Calculated properties

binary-encounter-Bethe (BEB) theory on G0W0 levels//ωB97X-D3(BJ) run on gaseous POCl3, name: phosphoryl chloride (remark: not checked against measurements) finished: total electron-impact ionization cross section at 15 eV = 1.11 Å², total electron-impact ionization cross section at 20 eV = 4.15 Å², total electron-impact ionization cross section at 30 eV = 8.69 Å², total electron-impact ionization cross section at 50 eV = 12.6 Å², total electron-impact ionization cross section at 70 eV = 13.5 Å², total electron-impact ionization cross section at 100 eV = 13.2 Å²
binary-encounter-Bethe (BEB) theory on G0W0 levels//ωB97X-D3(BJ) run on gaseous BF2Cl, name: chlorodifluoroborane (remark: not checked against measurements) finished: total electron-impact ionization cross section at 15 eV = 0.274 Å², total electron-impact ionization cross section at 20 eV = 1.35 Å², total electron-impact ionization cross section at 30 eV = 3.52 Å², total electron-impact ionization cross section at 50 eV = 5.70 Å², total electron-impact ionization cross section at 70 eV = 6.46 Å², total electron-impact ionization cross section at 100 eV = 6.64 Å²